crystal & case & method & remark & activation energy from the adsorbed reactant [eV] \\
\hline
reaction Ru(CH3)Cp(CO)2* → Ru(cyclo[CCHCHCHCH])(CH3)(CO)2* + H* on Ru(0001) precovered with 10.1 O per nm² & slab area 1.59 × 10⁻¹⁴ cm² per cell & RPBE//rev-vdW-DF2 & the reactant is unbound in this method, so this means little & 0.28 \\